DFT results

HSE06 ΔSCF on r²SCAN+rVV10 geometries run on clean GaN(10-10) slab, Cl atom (in Cl4Si2; bonded to Si; one of 2 alike) of reacted Si2Cl6 (split into Cl4Si2 (on Ga and N) and 2 × Cl (on Ga)), adsorbed at a surface density of 1.01 × 10¹⁴ per cm² (remark: not checked against measurements; other products may be lower) finished: chemical shift ΔEb of the chlorine 2p3/2 binding energy relative to chlorine bonded to silicon in Si2Cl6 vapour = -1.51 eV
r²SCAN ΔSCF on r²SCAN+rVV10 geometries run on bare cubic TaN(100), distorted, Cl atom (bonded to Ta of the surface; one of 2 alike) of reacted SOCl2 (split into OS (on Ta) and 2 × Cl (on Ta)), coverage 0.65 per nm² (remark: not checked against measurements; the thin slab distorts; the surface is metastable, as it has a lower form; the slab is probably too thin, so it may be 0.4 eV off; other products may be lower) finished: Cl 2p3/2 BE shift (after adding the work function of the surface without adsorbates, reference: Cl attached to S in SOCl2 vapor) = -4.86 eV, Cl 2p3/2 BE shift, initial-state part (adsorbate-free surface WF added, reference: Cl bonded to S in gas-phase SOCl2) = -2.74 eV, Cl 2p3/2 BE shift due to final-state effects, referenced to Cl bound to S in SOCl2 vapor (WF of the adsorbate-free surface added to the BE) = -2.12 eV